First-principles data

- Cr2O5 (C2/m): r2SCAN+U calculated least direct gap 1.74 eV
- Nd2Ru2Al2B (I4/mmm, tetragonal): PBE density 6.68 g/cm³, energy above competing phases 0 meV/atom, states at Fermi level 0.81 per eV per atom
- AcO(N3) (P4/nmm, tetragonal): r2SCANh energy of formation -1.35 eV per atom
- Ba3Tc2O7 (I4/mmm, tetragonal): r2SCAN largest atomic moment 1.52 μB, magnetisation 0.00 T, lead of parallel spins over the best other order -333 meV per magnetic atom